Within r²SCAN+rVV10, the reaction [C5H13O2Si]* + Mo(CO)6 → [C5H13O2Si]Mo(CO)5* + CO at a full inhibitor layer of trimethoxy(propyl)silane (bound by Si(nPr)(OMe)3 + H* → SiC5H13O2* + CH4O; 2.8 per nm²), less one molecule per cell, on amorphous SiO₂ with 4.1×10¹⁴ OH/cm² (in-plane cell area 1.45 nm²) (remark: not checked against measurements; one patch of a glass that a learned potential made; the slab has a lower form) is found to have an E_TS − E(separated reactants) of 0.88 eV, a transition-state energy relative to the adsorbed state of 1.62 eV, a reaction energy before product desorption, relative to the separated reactants of 0.41 eV and a reaction energy from the separated reactants to the separated products of 0.60 eV.